Computed values

According to r²SCAN, Ga2Sc3N5 (R3m) has a CBM effective mass of 0.25 m_e.

According to vdW-DF-cx, Pb2ZnSeS2 (C2/c, no. 15) (remark: doubtful) has a CBM effective mass of 0.22 m_e.

According to r²SCAN, RbTl3Si2Se6 (P1, no. 1) (remark: doubtful) has a CBM effective mass of 0.70 m_e.

According to rSCAN, Ag2CuPS4 (I-4) has a CBM effective mass of 0.23 m_e.